Calculated properties

With LC-ωPBE-D3(BJ)/SMD//B3LYP-D4, we obtain for the aqueous oxidation of the Si-Ge bond of SiH2(OH)-GeH3 (a cluster model of SiGe) by H2O2 with NH3 (3 further explicit waters, etchant at 1 mol/L, its parts already together, multistep oxidation) (remark: this method missed its lab check; ωB97M-V's barriers for Ge and SiGe are far above those from measured etch rates) a ΔG‡ at 25 °C (maximum rise in G from the reactants or any prior minimum) of 65.4 kJ/mol and a log10 of the Eyring rate constant per bond (s⁻¹) at 25 °C and 1 M preassociated etchant of 1.3. Calculations on the reaction in water in which H2O2, acting with HCl, oxidizes the Si–Ge bond of Si(GeH3)3-GeH3 (a molecular model of SiGe) (extra explicit H2O: 3, etchant: 1 M and preassociated, oxidation: single-step) with PBE0-D3(BJ)/SMD//B3LYP-D4 (remark: this method missed its lab check; ωB97M-V's barriers for Ge and SiGe are far above those from measured etch rates) yield a ΔG‡ at 25 °C (maximum rise in G from the reactants or any prior minimum) of 135.0 kJ/mol and a log10 of the Eyring rate constant per bond (s⁻¹) at 25 °C and 1 M preassociated etchant of -10.9. Calculations on Si–N scission in SiCN by F⁻(aq) with NH4⁺(aq) (cluster model: Si(CH3)2(NH2)-NHSiH3) (3 extra explicit H2O, [preassociated etchant] = 1 M, associative alternative to the lowest-energy path found) with ωB97M-V/SMD//B3LYP-D4 (remark: this method missed its lab check; ωB97M-V's Si-N barriers are far below those from measured etch rates) yield a ΔG‡ at 25 °C (maximum rise in G from the reactants or any prior minimum) of 79.3 kJ/mol. Calculations on water-induced Ge–Ge bond scission in the Ge(GeH3)(OH)2-GeH3 cluster model of germanium in aqueous solution (2 additional explicit water molecules, pure water, direct pathway without an adduct) with r²SCAN-D4/SMD//B3LYP-D4 (remark: this method missed its lab check; ωB97M-V's barriers for Ge and SiGe are far above those from measured etch rates) yield a ΔG‡ at 25 °C (maximum rise in G from the reactants or any prior minimum) of 132.0 kJ/mol and a log10 k (Eyring, per bond, k in s⁻¹, 25 °C, pure water) of -10.3. With LC-ωPBE-D3(BJ)/SMD//B3LYP-D4, we obtain for Si-O scission of Si(CH2OH)(OH)2-OSiH3 by OH⁻ in water, modelling a low-k film or a silane-derived monolayer (with 3 extra explicit water molecules and 1 M etchant, via an associative route) (remark: this method missed its lab check) a ΔG‡ at 25 °C (maximum rise in G from the reactants or any prior minimum) of 52.0 kJ/mol and a log10 of the reaction rate per bond in 1/s from the Eyring equation at 25 °C with 1 M etchant of 3.7. Calculations on the aqueous oxidation of the Cd-Se bond of Cd(OH)(H2O)2-SeH (a cluster model of CdSe) by Br2 (3 further explicit waters, etchant at 1 mol/L, multistep oxidation) with ωB97M-V/C-PCM//B3LYP-D4 (remark: this method missed its lab check; rough, as its top isn't a saddle; the metal has fewer neighbors than in many solids, so may react far more easily than its film; the metal may hold too few waters; ωB97M-V's barriers on metals are below measured ones) yield a ΔG‡ at 25 °C (maximum rise in G from the reactants or any prior minimum) of 9.8 kJ/mol and a log10 of the reaction rate per bond in 1/s from the Eyring equation at 25 °C with 1 M etchant of 11.1. Calculations on Si-H oxidation at an edge Si(OH)-H site of an H-terminated Si₁₀ cluster model of Si(100), by aqueous H2O2/HCl (microsolvated with 3 more H2O, 1 mol/L etchant, pre-formed etchant complex, alternative route, oxidation in a single step) with LC-ωPBE-D3(BJ)/SMD//B3LYP-D4 (remark: this method missed its lab check) yield a ΔG‡ at 25 °C (maximum rise in G from the reactants or any prior minimum) of 134.8 kJ/mol. Calculations on the aqueous oxidation of the Ge-Ge bond of GeH2(OH)-GeH3 (a cluster model of germanium) by H2O2 with HCl (3 further explicit waters, etchant at 1 mol/L, its parts already together, multistep oxidation) with PBE0-D3(BJ)/SMD//B3LYP-D4 (remark: this method missed its lab check; ωB97M-V's barriers for Ge and SiGe are far above those from measured etch rates) yield an overall free-energy barrier ΔG‡ (25 °C, largest climb from the reactants or any earlier minimum, even an off-pathway one) of 100.7 kJ/mol and a log10 of the Eyring rate constant per bond (s⁻¹) at 25 °C and 1 M preassociated etchant of -4.9. With LC-ωPBE-D3(BJ)/SMD//B3LYP-D4, we obtain for the Si-Si bond-breaking attack of HF2⁻(aq) on the SiH2(SiH3)-SiH3 cluster model of silicon (with 6 extra explicit water molecules and 1 M etchant, via an associative route) (remark: this method missed its lab check; rough, as its top isn't a saddle) a ΔG‡ at 25 °C (maximum rise in G from the reactants or any prior minimum) of 128.3 kJ/mol and a log10 of the reaction rate per bond in 1/s from the Eyring equation at 25 °C with 1 M etchant of -9.7. With ωB97M-V/C-PCM//B3LYP-D4, we obtain for the aqueous cleavage of the Si-C bond of SiF3-CH=CH2 (a cluster model of a low-k film, as made or after a plasma) by acid hydrolysis with H3O⁺ (with 3 extra explicit water molecules and 1 M etchant, via an associative route) (remark: this method missed its lab check; probably too high, as the hydronium must stay beside the bond) a ΔG‡ at 25 °C (maximum rise in G from the reactants or any prior minimum) of 161.4 kJ/mol and a log10 of the reaction rate per bond in 1/s from the Eyring equation at 25 °C with 1 M etchant of -15.5. With DLPNO-CCSD(T)/CBS//B3LYP-D4 plus ωB97M-V/SMD solvation, we obtain for the wet-etch reaction in which liquid water breaks the Si-Si bond of silicon modeled as a SiH2(SiH3)-SiH3 cluster (4 additional explicit water molecules, pure water, direct pathway without an adduct, not the lowest path found) (remark: this method missed its lab check) a ΔG‡ at 25 °C (maximum rise in G from the reactants or any prior minimum) of 148.2 kJ/mol. With ωB97M-V/SMD//B3LYP-D4, we obtain for the aqueous cleavage of the Si-N bond of Si(NH2)F2-N(SiH3)2 (a cluster model of silicon nitride) by OH⁻ with N(CH3)4⁺ (3 further explicit waters, etchant at 1 mol/L, its parts already together, associative path) (remark: this method missed its lab check; ωB97M-V's Si-N barriers are far below those from measured etch rates) a ΔG‡ at 25 °C (maximum rise in G from the reactants or any prior minimum) of 65.1 kJ/mol and a log10 of the Eyring rate constant per bond (s⁻¹) at 25 °C and 1 M preassociated etchant of 1.4. With r²SCAN-D4/SMD//B3LYP-D4, we obtain for the aqueous oxidation of the Si-P bond of SiH2(OH)-PH2 (a cluster model of phosphorus-doped silicon) by H2O2 with HCl (3 further explicit waters, etchant at 1 mol/L, its parts already together, multistep oxidation) (remark: this method missed its lab check) a ΔG‡ at 25 °C (maximum rise in G from the reactants or any prior minimum) of 56.6 kJ/mol and a log10 of the Eyring rate constant per bond (s⁻¹) at 25 °C and 1 M preassociated etchant of 2.9. Calculations on the Si–O scission in SiF3–OAl(OH)3⁻ by OH⁻ in aqueous solution (cluster model for Al-bearing silicate) (extra explicit waters: 3, etchant: 1 M, mechanism: associative, path: alternative to the lowest found) with ωB97M-V/C-PCM//B3LYP-D4 (remark: this method missed its lab check; continuum solvation is poor at so high a charge; the metal has fewer neighbors than in many solids, so may react far more easily than its film; the metal may hold too few waters; forms with a further bridge, which can be much lower, were left out) yield a ΔG‡ at 25 °C (maximum rise in G from the reactants or any prior minimum) of 66.4 kJ/mol. Calculations on neutral aqueous hydrolysis of SiF3–OSiH3 (a cluster mimicking SiO2) at the Si–O bond (microsolvated by 4 additional waters, in pure water, associative channel, not the lowest located) with DLPNO-CCSD(T)/CBS//B3LYP-D4 plus ωB97M-V/SMD solvation (remark: this method missed its lab check) yield a ΔG‡ at 25 °C (maximum rise in G from the reactants or any prior minimum) of 43.6 kJ/mol. With PBE0-D3(BJ)/SMD//B3LYP-D4, we obtain for the aqueous, acetic acid-promoted hydrolysis of the Si–N linkage of the silicon nitride cluster Si(NH2)3–N(SiH3)2 (extra explicit waters: 3, etchant: 1 M, mechanism: associative, path: alternative to the lowest found) (remark: this method missed its lab check; ωB97M-V's Si-N barriers are far below those from measured etch rates) a ΔG‡ at 25 °C (maximum rise in G from the reactants or any prior minimum) of 60.9 kJ/mol. Calculations on the oxidation of the Ge–Si bond in the SiGe cluster model Ge(SiH3)F2-SiH3 by HO2⁻ in water (with 3 more explicit water molecules and 1 mol dm⁻³ etchant, oxidation in more than one step, not the most favourable route found) with r²SCAN-D4/SMD//B3LYP-D4 (remark: this method missed its lab check; rough, as a constrained structure stands in for a saddle; ωB97M-V's barriers for Ge and SiGe are far above those from measured etch rates) yield a ΔG‡ at 25 °C (maximum rise in G from the reactants or any prior minimum) of 58.8 kJ/mol. With ωB97M-V/C-PCM//B3LYP-D4, we obtain for the aqueous cleavage of the Ti-O bond of Ti(OH)F2-OTi(OH)3 (a cluster model of TiO2) by H3PO4 (3 further explicit waters, etchant at 1 mol/L, a path on which the metal first binds the new group) (remark: this method missed its lab check; the metal has fewer neighbors than in many solids, so may react far more easily than its film; the metal may hold too few waters; ωB97M-V's barriers on metals are below measured ones; forms with a further bridge, which can be much lower, were left out) a ΔG‡ at 25 °C (maximum rise in G from the reactants or any prior minimum) of 73.7 kJ/mol and a log10 of the reaction rate per bond in 1/s from the Eyring equation at 25 °C with 1 M etchant of -0.1. Calculations on aqueous Si-O scission with H3PO4 as the etching species (SiF3-OSiH3 cluster for SiO2) (1 M etchant, no further explicit water, associative path) with PBE0-D3(BJ)/SMD//B3LYP-D4 (remark: this method missed its lab check) yield a ΔG‡ at 25 °C (maximum rise in G from the reactants or any prior minimum) of 57.3 kJ/mol and a log10 of the reaction rate per bond in 1/s from the Eyring equation at 25 °C with 1 M etchant of 2.8. Calculations on the aqueous cleavage of the Si-N bond of Si(OSi(OH)3)(OH)2-NHSiH3 (a cluster model of nitride with silica on it) by H2PO4⁻ (3 further explicit waters, etchant at 1 mol/L, associative path) with LC-ωPBE-D3(BJ)/SMD//B3LYP-D4 (remark: this method missed its lab check; ωB97M-V's Si-N barriers are far below those from measured etch rates) yield a ΔG‡ at 25 °C (maximum rise in G from the reactants or any prior minimum) of 44.8 kJ/mol and a log10 of the reaction rate per bond in 1/s from the Eyring equation at 25 °C with 1 M etchant of 4.9. Calculations on the Si-Si bond oxidation step with ClO⁻(aq) for SiH2-Si on a (100)-like edge of a ten-atom cage cluster cut from bulk Si and terminated with H (extra explicit H2O: 3, etchant: 1 mol/L, reaction type: multistep oxidation) with ωB97M-V/C-PCM//B3LYP-D4 (remark: this method missed its lab check; only the oxidant's O transfer was searched, and its Cl transfer may be much faster) yield a ΔG‡ at 25 °C (maximum rise in G from the reactants or any prior minimum) of 58.3 kJ/mol and a log10 of the reaction rate per bond in 1/s from the Eyring equation at 25 °C with 1 M etchant of 2.6. Calculations on Ti-O bond breaking by HF2⁻(aq) in TiO2 modeled as a Ti(OH)3-OTi(OH)3 cluster (3 additional explicit H₂O, etchant at 1 mol L⁻¹, path starting with binding of the new group at the metal center) with ωB97M-V/C-PCM//B3LYP-D4 (remark: this method missed its lab check; the metal has fewer neighbors than in many solids, so may react far more easily than its film; the metal may hold too few waters; ωB97M-V's barriers on metals are below measured ones; forms with a further bridge, which can be much lower, were left out) yield a ΔG‡ at 25 °C (maximum rise in G from the reactants or any prior minimum) of 29.1 kJ/mol and a log10 of the reaction rate per bond in 1/s from the Eyring equation at 25 °C with 1 M etchant of 7.7. Calculations on the reaction in water in which HO2⁻ oxidizes the Ge–Si bond of Ge(OSiH3)3-SiH3 (a molecular model of SiGe underneath its native oxide) (extra explicit H2O: 3, etchant: 1 mol/L, reaction type: multistep oxidation) with PBE0-D3(BJ)/SMD//B3LYP-D4 (remark: this method missed its lab check; another path, with a much lower barrier, may be taken instead; ωB97M-V's barriers for Ge and SiGe are far above those from measured etch rates) yield an overall free-energy barrier ΔG‡ (25 °C, largest climb from the reactants or any earlier minimum, even an off-pathway one) of 54.9 kJ/mol and a log10 of the reaction rate per bond in 1/s from the Eyring equation at 25 °C with 1 M etchant of 3.2. Calculations on the oxidation of SiH(SiH3)(OH)-SiH3 (a cluster analogue of silicon) at its Si-Si linkage by H2O2 plus HF in aqueous media (stepwise oxidation, alternative to the lowest path found, 3 added explicit waters, 1 M preassembled etchant) with DLPNO-CCSD(T)/CBS//B3LYP-D4 plus ωB97M-V/SMD solvation (remark: this method missed its lab check) yield a ΔG‡ at 25 °C (maximum rise in G from the reactants or any prior minimum) of 107.6 kJ/mol. With PBE0-D3(BJ)/SMD//B3LYP-D4, we obtain for Ga-N bond breaking by OH⁻(aq) in GaN modeled as a GaCl2(H2O)-NHGa(OH)2(H2O) cluster (with 3 extra water molecules treated explicitly, 1 mol L⁻¹ etchant, via hydrolysis) (remark: this method missed its lab check; the metal has fewer neighbors than in many solids, so may react far more easily than its film; the metal may hold too few waters; ωB97M-V's barriers on metals are below measured ones; forms with a further bridge, which can be much lower, were left out) a ΔG‡ at 25 °C (maximum rise in G from the reactants or any prior minimum) of 63.5 kJ/mol and a log10 of the reaction rate per bond in 1/s from the Eyring equation at 25 °C with 1 M etchant of 1.7. With r²SCAN-D4/SMD//B3LYP-D4, we obtain for the aqueous oxidation of the Si-H bond of Si-H on the dimer of a nine-atom cage cut from Si(100) and capped with H (a cluster model of silicon) by ClO⁻ (3 further explicit waters, etchant at 1 mol/L, an alternative to the lowest path found, one-step oxidation) (remark: this method missed its lab check; only the oxidant's O transfer was searched, and its Cl transfer may be much faster) a ΔG‡ at 25 °C (maximum rise in G from the reactants or any prior minimum) of 41.1 kJ/mol. With PBE0-D3(BJ)/SMD//B3LYP-D4, we obtain for the aqueous cleavage of the Si-O bond of Si(CH2Cl)(CH3)2-OSiH3 (a cluster model of a silylated oxide or low-k film) by HF (3 further explicit waters, etchant at 1 mol/L, associative path) (remark: this method missed its lab check) a ΔG‡ at 25 °C (maximum rise in G from the reactants or any prior minimum) of 105.4 kJ/mol and a log10 of the reaction rate per bond in 1/s from the Eyring equation at 25 °C with 1 M etchant of -5.7. With ωB97M-V/SMD//B3LYP-D4, we obtain for the oxidation of the Ge–Si bond in GeH(OH)2-SiH3 (a cluster model of SiGe) by aqueous H2O2 in the presence of F⁻ (stepwise oxidation, alternative to the lowest path found, 3 added explicit waters, 1 M preassembled etchant) (remark: this method missed its lab check; rough, as a constrained structure stands in for a saddle; ωB97M-V's barriers for Ge and SiGe are far above those from measured etch rates) a ΔG‡ at 25 °C (maximum rise in G from the reactants or any prior minimum) of 77.0 kJ/mol. Calculations on Si-N bond breaking by HF2⁻(aq) in SiBN modeled as a Si(NH2)3-NHBH2 cluster (with 3 extra explicit water molecules and 1 M etchant, via an associative route) with ωB97M-V/C-PCM//B3LYP-D4 (remark: this method missed its lab check; probably overstates the barrier, as another protonated group would leave first; ωB97M-V's Si-N barriers are far below those from measured etch rates) yield an overall free-energy barrier ΔG‡ (25 °C, largest climb from the reactants or any earlier minimum, even an off-pathway one) of 82.9 kJ/mol and a log10 of the reaction rate per bond in 1/s from the Eyring equation at 25 °C with 1 M etchant of -1.7. Calculations on the oxidation of the Ge–Si bond in GeH(SiH3)2-SiH3 (a cluster model of SiGe) by aqueous H2O2 in the presence of F⁻ (stepwise oxidation, alternative to the lowest path found, 3 added explicit waters, 1 M preassembled etchant) with r²SCAN-D4/SMD//B3LYP-D4 (remark: this method missed its lab check; rough, as a constrained structure stands in for a saddle; ωB97M-V's barriers for Ge and SiGe are far above those from measured etch rates) yield a ΔG‡ at 25 °C (maximum rise in G from the reactants or any prior minimum) of 59.8 kJ/mol. With r²SCAN-D4/SMD//B3LYP-D4, we obtain for the aqueous cleavage of the Si-O bond of Si(OH)3-OB(OH)3⁻ (a cluster model of borosilicate glass) by HF with H3PO4 (reactants plus 3 explicit H2O, preformed etchant complex conc. 1 M, associative mechanism) (remark: this method missed its lab check) a ΔG‡ at 25 °C (maximum rise in G from the reactants or any prior minimum) of 56.4 kJ/mol and a log10 of the Eyring rate constant per bond (s⁻¹) at 25 °C and 1 M preassociated etchant of 2.9. Calculations on the aqueous cleavage of the Ti-N bond of Ti(OH)3-NHTi(OH)3 (a cluster model of the oxidised surface of a nitride of Ti) by oxalic acid (3 additional explicit H₂O, etchant at 1 mol L⁻¹, path starting with binding of the new group at the metal center) with r²SCAN-D4/SMD//B3LYP-D4 (remark: this method missed its lab check; the metal has fewer neighbors than in many solids, so may react far more easily than its film; the metal may hold too few waters; ωB97M-V's barriers on metals are below measured ones; forms with a further bridge, which can be much lower, were left out) yield a ΔG‡ at 25 °C (maximum rise in G from the reactants or any prior minimum) of 33.8 kJ/mol and a log10 of the reaction rate per bond in 1/s from the Eyring equation at 25 °C with 1 M etchant of 6.9.